Q: What does DFT-r2SCAN give for a (01-15) slab of rhombohedral Au1 Cr1 S2 [R-3m] (top layer half a plane of Au, then S)?
A: The moment within spheres of topmost atoms (Cr) is 2.71 μB.

Q: What does DFT-r2SCAN give for a (0 0 1) slab of Ruddlesden-Popper distrontium iridium tetroxide (top layer O, then Sr)?
A: The moment within spheres of topmost atoms (Ir) is 0.42 μB.